First-principles data

## Sc<sub>2</sub>GeTe<sub>4</sub> in R-3m, reaction: release_Te
the RPA on a reaction (on r2SCAN's orbitals, with some energies from r2SCAN+rVV10) results
remark: with the correction of another form of a product
random-phase approximation (RPA) energy to liberate solid tellurium: -0.53 eV per Te atom